| Compound | Symmetry | Case | Method | Remark | Result |
|---|---|---|---|---|---|
| tetragonal Gd$_2$Mo$_3$O$_{12}$ (gadolinium molybdate) | P$\bar{4}$2$_1$m | interstitial Li (Li$_{i}$) | r2SCAN meta-GGA | - | excess volume of the cell with one added Li atom over the pristine cell -27.6 Å3; change in total magnetic moment of the cell on adding one Li atom 0.91 μ_B |
| rhombohedral Ba$_3$Y$_4$O$_9$ | R$\bar{3}$ | - | r²SCAN+rVV10 | - | D$_{calc}$ 5.60 g/cc; energy relative to competing phases 25 meV/atom; atomization energy per atom 6.63 eV per atom |
| CaBeO2 | P3121 | (01-12) surface | r2SCAN meta-GGA | - | VBM depth below vacuum 5.37 eV |
| orthorhombic Bi$_3$GaO$_6$ | Cmc2$_1$ | - | r2SCAN meta-GGA | - | theoretical band gap E$_g$ 3.02 eV |
| monoclinic ZrNi$_3$Ge$_2$ | C2/m | - | r2SCAN meta-GGA | the magnetic order is undecided | largest local moment 0.26 μ_B; net magnetization 0.00 T; unsigned degree of spin polarisation at E$_F$ 0.00 %; min(E$_{non}$-FM) − E$_{FM}$ -3 meV per magnetic atom |
| Y2ZrO5 | Cmcm | - | r2SCAN meta-GGA | - | D$_{calc}$ 4.63 g/cc; energy relative to competing phases 49 meV/atom; atomization energy per atom 7.32 eV per atom |
| rhombohedral InSnTe | R$\bar{3}$m | - | r²SCAN+rVV10 | - | energy per unit area required to peel a layer from the bulk 15.4 meV/Å²; ionisation energy of a free-standing layer 4.88 eV; net magnetic moment per unit area of a freestanding monolayer 0 μB per nm²; theoretical difference between the minimum direct gap and the fundamental band gap of the freestanding monolayer 0.00 eV; theoretical band gap increase from bulk to freestanding monolayer 0.53 eV |
| cubic Cu$_6$MgO$_8$ | Fm$\bar{3}$m | - | r2SCAN meta-GGA | the magnetic order is undecided | largest local moment 0.46 μ_B; net magnetization 0.13 T; unsigned degree of spin polarisation at E$_F$ 64 %; min(E$_{non}$-FM) − E$_{FM}$ -12 meV per magnetic atom |